a-SiO2 after densification, one CH4 molecule, at the TS, bottleneck of one cell, ring = 8 Si + 8 O, d(bottleneck center–nearest atom) = 1.65 Å in the unperturbed host, guest–host d_min = 1.94 Å for H···O
functional: r2SCAN+rVV10
remark: the glass is a bond-switching model
harmonic wavenumber of the guest with the glass held still (7th highest mode): 1390 cm-1
harmonic wavenumber of the guest with the glass held still (8th highest mode): 1370 cm-1
harmonic wavenumber of the guest with the glass held still (9th highest mode): 1340 cm-1
harmonic wavenumber of the guest with the glass held still (10th highest mode): 610 cm-1
harmonic wavenumber of the guest with the glass held still (11th highest mode): 490 cm-1
harmonic wavenumber of the guest with the glass held still (12th highest mode): 430 cm-1

gas-phase reaction Ni(dmap)2 → Ni(dmap) + dmap, dmap: 1-dimethylamino-2-propoxide
functional: a collision-limit estimate on CCSD(T)//PBE0-D3(BJ) with Lindemann falloff
remark: not checked against measurements; a ground state's spin is unsure; the program warned about an electronic state
log10 of an upper bound on the rate constant in s⁻¹ (300 °C, in 100 Pa of N2): -21.8

amorphous Ta2O5 with 4.7 OH per nm², reaction O-H* + MoO2(acac)2 → O-MoO2(acac)* + Hacac (MoO2(acac)2 = bis(acetylacetonato)dioxomolybdenum), 1.27 nm² cell
functional: HSE06-D3(BJ)//r2SCAN+rVV10
remark: not checked against measurements; one patch of a glass that a learned potential made; the slab has a lower form
reaction energy (from the separated reactants to the adsorbed products): -2.38 eV
reaction energy (from the separated reactants to the separated products): -1.25 eV
reaction energy (from the separated reactants to the separated products, with the surface annealed): -1.62 eV
desorption energy of the gaseous product: 1.14 eV

amorphous In-Ga-Zn oxide (In:Ga:Zn = 1:3:6), O atom (bonded to 2 In and 2 Zn at 1.96 to 2.27 Å), defect-free, quenched sample 3
functional: r2SCAN with semicore states
remark: such values missed their lab check; a learned potential made the glass; the sign means little, as η is near 1
quadrupole coupling C_Q of ¹⁷O: 2.25 MHz

otherwise H-terminated Si(001)-(2×1), reaction Si2H6(g) → Si2H5* + H* (dissociative adsorption) at the two atoms of one dimer (bare Si and bare Si), 2.36 nm² supercell
functional: transition-state theory on HSE06-D3(BJ)//r2SCAN+rVV10 with a CCSD(T) cluster correction
remark: r2SCAN+rVV10 missed its lab check on barriers
log10 of the rate constant of crossing the barrier in s⁻¹ (from the adsorbed state, 800 °C): 11.1
log10 of the rate constant of crossing the barrier in s⁻¹ (from the adsorbed state, 1000 °C): 11.3

iron–rubidium neutral-atom pair in isolation, lowest electronic state found, unrestricted calculation
functional: scalar-relativistic Hartree-Fock
remark: unlike r2SCAN's
net number of unpaired spins (0.35 Å apart): 5
net number of unpaired spins (1.3 Å apart): 3
net number of unpaired spins (1.4 Å apart): 3
net number of unpaired spins (1.5 Å apart): 3
net number of unpaired spins (1.6 Å apart): 3
net number of unpaired spins (2.2 Å apart): 5

gas-phase reaction WCl5 + HOSiH2OSiH2OH → W(OSiH2OSiH2OH)Cl4 + HCl, second reactant: a molecular model of a pair of neighbouring silanols; surface modeled: silica
functional: ωB97X-D3(BJ)
W-Cl distance (reacting bond in the first reactant): 2.30 Å
W-Cl Mayer bond order (reacting bond in the first reactant): 1.10
Hirshfeld charge on the W in the first reactant: 0.51 e
H-O distance (reacting bond in the second reactant): 0.97 Å
H-O Mayer bond order (reacting bond in the second reactant): 0.93

gaseous InMe(iBu), name: isobutyl(methyl)indium
functional: B2GP-PLYP-D3(BJ)//ωB97X-D3(BJ)
remark: not checked against measurements
vertical ionization energy: 6.46 eV
adiabatic ionization energy: 5.51 eV
vertical electron affinity: 0.74 eV
adiabatic electron affinity: 1.30 eV
anion vertical detachment energy: 1.54 eV

the aqueous oxidation of the Si-Si bond of Si(SiH3)(OH)2-SiH3 (a cluster model of silicon) by peracetic acid, 3 further explicit waters, etchant at 1 mol/L, multistep oxidation
functional: ωB97M-V/SMD//B3LYP-D4
remark: this method missed its lab check
Gibbs energy barrier at 25 °C (largest rise from the reactants or any minimum reached first): 76.2 kJ/mol
log10 of the Eyring rate per bond in s⁻¹ (25 °C, 1 mol/L of etchant): -0.6
log10 of the second-order Eyring rate constant per bond in L mol⁻¹ s⁻¹ (25 °C, dilute limit): -0.6

gas-phase DEA pathway from CH3CF2 to the fragment anion CH3⁻ and its neutral counterpart CF2, parent molecule: 1,1-difluoroethyl radical
functional: B2GP-PLYP-D3(BJ)//ωB97X-D3(BJ)
remark: not checked against measurements
thermochemical threshold energy at 0 K: 2.65 eV

InGaZnO4 in a low-density amorphous state at 4.75 g/cm³, O atom (neighbours Ga at 1.88 Å (which has 4 O), Ga at 2.03 Å (5 O), In at 2.22 Å (5 O), In at 2.27 Å (5 O)), non-defective cell, melt-quench realization 3, spectrum broadened by 1 eV, photon energies calibrated using the experimental ZnO peak
functional: r2SCAN with a full core hole
remark: such values missed their lab check; a learned potential made the glass
onset of the O K-edge absorption (where the cross-section reaches 0.25 Mb): 532.09 eV
centroid of the O K-edge absorption (over 528 to 548 eV): 538.84 eV
peak energy of the O K-edge absorption (1st of 5 peaks): 534.1 eV
peak energy of the O K-edge absorption (2nd of 5 peaks): 535.8 eV
peak energy of the O K-edge absorption (3rd of 5 peaks): 538.7 eV
peak energy of the O K-edge absorption (4th of 5 peaks): 540.5 eV

reaction Al(iPr-amd)(C2H5)2* → Al(C2H5)2* + iPr-amd* on Al-terminated θ-CuAl2(001), iPr-amd: N,N'-diisopropylacetamidinate
functional: harmonic transition-state theory on r2SCAN+rVV10//rev-vdW-DF2
remark: the same calculation in rev-vdW-DF2 missed its lab check on barriers; the saddle has no imaginary mode on a rigid slab; DFT didn't follow the whole path
log10 of the forward rate constant in s⁻¹ (200 °C): 3.5
log10 of the forward rate constant in s⁻¹ (300 °C): 5.0
log10 of the forward rate constant in s⁻¹ (400 °C): 6.1
log10 of the backward rate constant in s⁻¹ (300 °C, per site at unit coverages): 0.6
log10 of the reaction probability per collision from the gas (300 °C): -7.5

GaSrGe (P63/mmc, no. 194), r2SCAN-relaxed structure
functional: DFT-HSE06
product ρλ of resistivity and mean free path (constant mean free path, along a): 39.9 ×10⁻¹⁶ Ω m²
product ρλ of resistivity and mean free path (constant mean free path, along c): 20.5 ×10⁻¹⁶ Ω m²
product ρλ of resistivity and mean free path (constant mean free path, from the conductivity's mean over directions): 30.3 ×10⁻¹⁶ Ω m²

xenon–lead neutral-atom pair in isolation, lowest-lying electronic state obtained
functional: scalar-relativistic r2SCAN
highest occupied orbital energy (1.5 Å apart): -3.58 eV
highest occupied orbital energy (1.6 Å apart): -3.61 eV
highest occupied orbital energy (1.8 Å apart): -3.62 eV
highest occupied orbital energy (2 Å apart): -3.63 eV
highest occupied orbital energy (2.2 Å apart): -3.67 eV
highest occupied orbital energy (2.4 Å apart): -3.72 eV

In-Ga-Zn oxide (amorphous, 5:1:3 metal atomic ratio), O atom (bonded to 3 In and 1 Zn; 3.93 Å from the defect) at an O vacancy holding two H (charge 0; as two H on metals; the missing O was bonded to 2 In and 1 Zn; nearest metals In at 2.1 Å, In at 2.1 Å, Zn at 2.2 Å, In at 3.2 Å and Zn at 3.2 Å)
functional: DFT-r2SCAN
remark: such values missed their lab check; a learned potential made the glass
quadrupole coupling C_Q of ¹⁷O: 1.32 MHz
field-gradient asymmetry η: 0.76

Rh_2 cluster on the clean InP(110) surface, most stable isomer identified, with any surface reaction
functional: HSE06+D3(BJ)//r2SCAN+rVV10
remark: the same calculation in r2SCAN+rVV10 missed its lab check; an atom lies within the surface; it reacts with the surface, and a lower structure may well be missing
binding energy per atom against isolated adatoms (positive if bound): 1.11 eV
binding energy per atom against free atoms (positive if bound): 4.94 eV

gas-phase dissociation ZnCl(OiPr) → ZnCl + OiPr
functional: PBE0-D3(BJ)//ωB97X-D3(BJ)
remark: not checked against measurements
bond dissociation energy at 0 K: 3.41 eV

zinc-blende AlAs (F-43m), Sn on As's site, charge -1, no free-carrier scattering, 1e20 defects/cm³
functional: r2SCAN + T-matrix and Boltzmann transport
remark: this method missed its lab check on dopants that give free carriers
lattice thermal conductivity at 300 K (with only the defect's mass change): 61.4 W/(m K)

gas-phase reaction InEt3 → InHEt2 + C2H4
functional: transition-state theory on r2SCAN-D4//PBE0-D3(BJ)
remark: not checked against measurements
log10 of the high-pressure rate constant in s⁻¹ (200 °C): -1.7
log10 of the high-pressure rate constant in s⁻¹ (300 °C): 0.8
log10 of the high-pressure rate constant in s⁻¹ (400 °C): 2.6

clean (0001) surface of Ru, reaction H2 → H* + H* (dissociative adsorption), 1.01 nm² supercell
functional: r2SCAN+rVV10
zero-point correction to the activation barrier (from the adsorbed state): -0.07 eV
zero-point correction to the transition-state energy (relative to the separated reactants): 0.01 eV
zero-point correction to the adsorption energy before reaction: 0.08 eV
zero-point correction to the reaction energy (from the separated reactants to the product): 0.05 eV

the gas-phase reaction RhCl(CO)2 + NH3 → Rh(NH2)(CO)2 + HCl
functional: r2SCAN-D4//PBE0-D3(BJ)
remark: not checked against measurements
reaction enthalpy at 298 K: 79.0 kJ/mol

reaction Cu(NH3)(g) → Cu(g) + NH3(g)
functional: r2SCAN-D4//ωB97X-D3(BJ)
remark: not checked against measurements
bond dissociation energy at 0 K: 0.72 eV

GaN, nearest-neighbor V_N–In_Ga pair, total magnetic moment 0 μB for q = +1 and 1 μB for q = 0
functional: HISS
mass-weighted displacement ΔQ between the charge states (+1/0): 2.65 amu^½ Å
largest displacement of an atom between the charge states (+1/0): 0.15 Å

SiO2/Si(001), Si atom (bonded to 1 N at 1.83 Å and 3 Si at 2.36 to 2.45 Å; bonded to the added N; 1.9 Å into the Si from the interface) at a Si dangling bond (backed by three Si, a model of the Pb1 centre) with N in place of the Si (charge 0; 1.2 Å into the Si from the interface) in a stack
functional: PBEsol ΔSCF on HSE06 geometries
remark: atoms' shifts narrowly missed their lab check; one small model of the interface; the frozen core made Si's shifts 12% too large in test molecules
core-level Si 2p binding-energy shift (relative to the mean line inside the Si without the defect): 0.79 eV
initial-state part of the Si 2p shift (relative to the mean line inside the Si without the defect): 0.65 eV
final-state (screening) part of the Si 2p shift (relative to the mean line inside the Si without the defect): 0.14 eV